First-principles data

We ran HSE on a sheet of GeI2 (on the lattice of SnI2) and found that its ionization energy is 6.8 eV.
We ran r²SCAN on KF [Fm-3m] (at 8 GPa) and found that its lattice constant a is 5.054 Å, its density is 2.989 g/cm³, its mean distance to the nearest neighbour is 2.527 Å, its shortest distance from F to its first shell of neighbours is 2.527 Å, its longest distance from F to its first shell of neighbours is 2.527 Å and its change in volume is -14.07 %. As measured, KF (NaCl type, Fm-3m) at ambient pressure has a = 5.31 Å (derived from density with Avogadro number 6.2e23, from measured density). As measured, KF (carobbiite, Fm-3m) at ambient pressure has a density of 2.48 g/cm³.
When GeCO4 [P21] is calculated with RPBE+D3 (remark: doubtful: it includes the strain energy of another functional's geometry), the formation energy is -1.1 eV per atom.
We ran GGA-PBE on Pt6ZnSn [P4/mmm] (+2.4% uniaxial strain along [001], other dimensions held) and found that its density of states within about 0.2 eV of the Fermi level is 0.748 states/eV per atom, its energy relative to the unstrained cell is 7.608 meV/atom and its uniaxial stress, positive in tension is 6.176 GPa.
When B3 TiC is calculated with DFT-LDA, the bulk modulus is 181 GPa. Experimentally, TiC (cubic, Fm-3m) has a bulk modulus of 242 GPa (polycrystal, 293 K).
We ran GGA-PBE on Ta2Nb3C5 [P-6m2] (on the lattice of Ta2Nb3N5) and found that its density of states within about 0.2 eV of the Fermi level is 0.725 states/eV per atom.
When ThCr2Si2-type PrCo2Si2 (-1.6% isotropic strain within the (001) plane) is calculated with GGA-PBE (remark: doubtful: the cells may be in different spin or electronic states, so their differences needn't come from the stated change), the magnetic moment is 0.4 μB per atom.
We ran PET-OMat-S (machine-learned potential) on Sn2Si4C5Ge [Pm] (-0.5% uniaxial strain along [100]) and found that its volume is 14 Å³ per atom.
We ran GGA-PBEsol on LiVF3 [R-3] (-0.5% biaxial strain in the (0001) plane) (remark: doubtful) and found that its electron effective mass is 4.57 electron masses.
When Cu3In5Sn3Sb [Amm2] is calculated with PET-OMat-S (machine-learned potential), the volume is 25 Å³ per atom.
We ran PET-OMat-S (machine-learned potential) on Ni4GeSi3 [R3] and found that its bulk modulus is 163 GPa.
When IrCo2Ga3 [P4/mmm] (at 9 GPa) is calculated with r²SCAN, the magnetic moment is 0.2 μB per atom.
We ran SevenNet-l3i5 (machine-learned potential) on YCd4SbO4 [P4/mmm] and found that its bulk modulus is 70 GPa.
We ran MACE-MPA-0+D3(BJ) (machine-learned potential) on ordered Mg0.2Zn0.8O [R3m] (under 10 GPa) and found that its volume is 11 Å³ per atom.
When a two-dimensional crystal of MoSSe (isotropic in-plane strain of +1%) is calculated with GGA-PBE, the energy relative to the unstrained cell is 2.476 meV/atom and the mean in-plane stress, positive in tension is 1.428 N/m.
We ran GGA-PBEsol on ordered MnS0.5Se0.5 [R-3m] and found that its lowest optical phonon at the zone centre (negative if imaginary) is 90.16 cm⁻¹.